Calculated properties

DFT-HSE06 gives the (010) surface of AuSn3Sb in P21/c (6.7 Å film) a calculated band gap of 0.00 eV.
DFT-r2SCAN predicts that the (10-10) facet of GdPdTl in P-62m (20.0 Å thin film) has a magnetic moment of 2.49 μB per atom.
DFT-r2SCAN predicts that the (101) facet of BaMn2Ge2 in I4/mmm (11.5 Å thin film) has a density of states within about 0.2 eV of the Fermi level of 0.563 states/eV per atom, a spin polarisation near the Fermi level of -20.86 % and a largest spin moment on one atom of 3.550 μB.
HISS gives magnesium-site lithium in Ca3MgO4 in Pmmm (1 out of 4) a calculated widest gap near the Fermi level of 5.880 eV, a calculated gap between filled and empty levels of 0.369 eV and a largest spin moment on one atom of 0.440 μB.
WC predicts that ordered K2.5Li0.5As in R-3m has an electron effective mass of 0.13 electron masses.
DFT-r2SCAN predicts that ZrRhCuZn in F222 has a lattice constant a of 5.682 Å, a lattice constant b of 5.684 Å, a lattice constant c of 7.506 Å, a density of 8.852 g/cm³, a mean distance to the nearest neighbour of 2.749 Å and a mean distance from Zr to its 12 nearest neighbours of 2.780 Å.
DFT (LDA) predicts that a neutral Zn vacancy (next to 12 Zn) in Zn7Al in Fm-3m (32-atom cell) has a density of states within about 0.4 eV of the Fermi level of 0.305 states/eV per atom.
HSE12s gives neutral hydrogen at an interstitial site in Zr2N in P-3m1 (27 atoms/cell) a density of states within about 0.4 eV of the Fermi level of 0.563 states/eV per atom.